At the rev-vdW-DF2//r²SCAN+rVV10 level, the reaction [C6H6N]* + MoO2Cl2 → Cl* + [C6H6N]MoO2Cl at a full inhibitor layer of aniline (bound by aniline + OH* → C6H6N* + H2O; 4.2 per nm²) on amorphous HfO2 with 6.7 OH per nm² (1.19 nm² cell) (remark: not checked against measurements; in the adsorbed product the ligand only bridges to the surface; one patch of a glass that a learned potential made) shows a reaction energy to the adsorbed products, relative to the separated reactants of 0.28 eV.

According to rev-vdW-DF2, splitting of CCHCCHCC* into co-products CCHCC* and CHC* on the (10-15) face of ruthenium (remark: not checked against measurements) has a surface reaction energy ΔE, each adsorbate in its own cell of -0.54 eV.

At the ωB97M-V//r²SCAN+rVV10 level, the reaction O-H* + MoO2Cl2 → O-MoO2Cl* + HCl at a full inhibitor layer of butylphosphonic acid (bound by BuPO3H2 + OH* → PC4H10O3* + H2O; 3.4 per nm²), less one molecule per cell, on amorphous SiO2 surface with an OH density of 4.1 nm⁻² (lateral cell area: 1.45 nm²) (remark: not checked against measurements; one patch of a glass that a learned potential made; the separated products may be too high; the slab has a lower form) shows a net reaction energy with reactants and products at infinite separation of -0.35 eV.

At the optB88-vdW//r²SCAN+rVV10 level, the reaction [C4H9S]* + Ru(tmm)(CO)3 → [C4H9S]Ru(tmm)(CO)2* + CO (Ru(tmm)(CO)3 = tricarbonyl(trimethylenemethane)ruthenium) at a full inhibitor layer of butanethiol (bound by BuSH + OH* → C4H9S* + H2O; 3.0 per nm²) on hydroxylated monoclinic ZrO2(-111) facet bearing 4.5 bridging OH groups per square nanometer (lateral cell area: 1.33 nm²) (remark: not checked against measurements) shows a reaction energy to the adsorbed products, relative to the separated reactants of 0.05 eV and a net reaction energy with reactants and products at infinite separation of 0.22 eV.

According to RPBE//rev-vdW-DF2, the reaction MoH2(Cp)* → MoH(Cp)* + H* on Mo(110) (remark: this method puts whole depositions too far uphill) has a surface reaction energy ΔE, each adsorbate in its own cell of 0.46 eV.

At the r²SCAN+rVV10//rev-vdW-DF2 level, splitting of chemisorbed SiCl3CH3 into adsorbed SiCl2CH3 and a chlorine adatom on Si-terminated Mo3Si(110) (remark: not checked against measurements) shows a surface reaction energy ΔE, each adsorbate in its own cell of -0.73 eV.

At the optB88-vdW//rev-vdW-DF2 level, the reaction Ta(NH2)I* → Ta(HI)(NH)* on N-terminated ε-TaN(10-11) (remark: this method puts whole depositions too far uphill) shows a surface reaction energy ΔE, each adsorbate in its own cell of 1.75 eV.

At the rev-vdW-DF2 level, the reaction cyclo[CH2CH2CH2CH2CH2CH]* → cyclo[CH2CH2CH2CH2CHCH]* + H* on Cu(111) (remark: not checked against measurements) shows a surface reaction energy ΔE, each adsorbate in its own cell of -0.07 eV.